Calculations on Y2Pd3PtIn2 [P3m1] with r²SCAN yield a plasma frequency ωp of 4.87 eV, a Fermi velocity vF (rms) of 5.67 ×10⁵ m/s, an interconnect figure of merit ρλ of 12.7 ×10⁻¹⁶ Ω m², a minimum plasma frequency of 3.69 eV, an ωp,max of 5.36 eV and a ρλ product along the best axis of 10.6 ×10⁻¹⁶ Ω m².

Calculations on Ca2Au5Ge3 [Ibam] with r²SCAN yield a calculated band gap of 0.00 eV.

With r2SCAN+rVV10, we obtain for CaAgBi [Pnma] a number of electrons in occupied 4d states per Ag atom of 9.9, an EF-referenced center of mass of the occupied Ag 4d partial DOS of -5.37 eV, a number of electrons in occupied 6s states per Bi atom of 1.8, an EF-referenced center of mass of the occupied Bi 6s partial DOS of -11.55 eV, a number of electrons in occupied 6p states per Bi atom of 4.6 and an EF-referenced center of mass of the occupied Bi 6p partial DOS of -2.81 eV.

With r2SCAN+rVV10, we obtain for C10H18P2Pb [C2/c] a Vzz(Pb) of 13.5 ×10²¹ V/m², an electric field gradient asymmetry η at the lead nucleus of 0.18, a Vzz(P) of -8.42 ×10²¹ V/m² and an electric field gradient asymmetry η at the phosphorus nucleus of 0.39.

Calculations on Ti5NbIn6 [Immm] with r²SCAN yield a number of electrons in occupied 5p states per In atom of 2.4 and an EF-referenced center of mass of the occupied In 5p partial DOS of -3.24 eV.

With r²SCAN, we obtain for Sr2Pt2In [Immm] a calculated band gap of 0.00 eV.

With r2SCAN+rVV10, we obtain for Cs2PtICl3 [Amm2] an average Bader volume of Cs of 37.7 Å^3, an average Bader volume of Pt of 28.1 Å^3, an average Bader volume of I of 49.0 Å^3 and an average Bader volume of Cl of 31.2 Å^3.

Calculations on Cs4InBr5 [I4] with r2SCAN+rVV10 yield an ab-plane effective electron mass of 18 m₀ and an effective electron mass in the c direction of 0.25 m₀.